Calculated properties

* La2O2Sb2Se3S, sheet: DFT (LDA) (remark: doubtful) valence band maximum below the vacuum level 5.05 eV
* WSTe, sheet: DFT-PBE (remark: doubtful) valence band maximum below the vacuum level 4.29 eV
* ordered W0.5Mo0.5S2, sheet, +1.5% in-plane biaxial strain: DFT-PBE valence band maximum below the vacuum level 5.67 eV
* indium(II) sulfide, sheet: HSE06@PBE valence band maximum below the vacuum level 6.85 eV
* bismuth sulphide, sheet: HSE06@PBE valence band maximum below the vacuum level 6.77 eV
* stannous iodide, sheet: DFT-PBE valence band maximum below the vacuum level 6.01 eV
* zirconium disulphide, sheet: DFT (LDA) valence band maximum below the vacuum level 6.49 eV
* ordered MoS1.5Se0.5, sheet, -1.2% in-plane biaxial strain: DFT-PBEsol (remark: doubtful) valence band maximum below the vacuum level 5.92 eV
* AgBiPCl, sheet, +1% in-plane biaxial strain: DFT-PBEsol (remark: doubtful) valence band maximum below the vacuum level 4.00 eV
* ZrSn2Se6, sheet: DFT (LDA) valence band maximum below the vacuum level 5.96 eV
* ordered GaSe0.75S0.25, sheet: HSEsol valence band maximum below the vacuum level 6.54 eV
* ordered Sn0.5Si0.5F4, sheet: DFT (r2SCAN) valence band maximum below the vacuum level 11.20 eV
* MnBi2S4, sheet: DFT-PBEsol valence band maximum below the vacuum level 5.50 eV
* GaTe, sheet, +1.6% biaxial strain in its plane: DFT-PBE valence band maximum below the vacuum level 5.27 eV
* ScAsSe2Te, sheet, on the lattice of ScSbSe2Te: HSE06+D3(BJ) (remark: doubtful) valence band maximum below the vacuum level 5.11 eV
* ordered WS0.5Se1.5, sheet, uniaxial strain of +3% in the sheet plane, transverse to the shortest primitive vector, no Poisson relaxation: DFT-PBE (remark: doubtful) valence band maximum below the vacuum level 5.13 eV
* Mo2SSe3, sheet, +1% uniaxial strain along a shortest lattice vector: RPBE (remark: doubtful) valence band maximum below the vacuum level 5.23 eV
* SnS2, sheet: DFT-PBEsol valence band maximum below the vacuum level 6.73 eV
* ordered Cd0.5Zn0.5Cl2, sheet: hybrid DFT (HSE06) valence band maximum below the vacuum level 8.85 eV
* ordered InSe0.5S0.5, sheet: DFT-PBEsol (remark: doubtful) valence band maximum below the vacuum level 5.65 eV
* SnGeTe2, sheet: RPBE (remark: doubtful) valence band maximum below the vacuum level 4.46 eV
* HfSeTe, sheet: HSEsol valence band maximum below the vacuum level 5.08 eV
* SnZnO2, sheet: HSE06@PBE (remark: doubtful) valence band maximum below the vacuum level 7.08 eV
* ordered WTe1.5S0.5, sheet: DFT (LDA) (remark: doubtful) valence band maximum below the vacuum level 4.70 eV